- a shorted capacitor of polar (Pca21) Hf0.5Zr0.5O2 (111) between Ru(0001) electrodes, 4 cation planes thick, ordered alloy, hcp Ru strained to fit the film, abrupt single-domain model, polarization counted from cubic fluorite, at the interface that the polarization points toward: r2SCAN+rVV10 (remark: not checked against measurements) interfacial Hf–Ru contact density (Hf in the film, Ru in the electrode) 13.3 per nm², shortest contact distance between film Hf and electrode Ru atoms 2.98 Å, average length of interfacial contacts between Hf atoms of the film and Ru atoms of the electrode 3.29 Å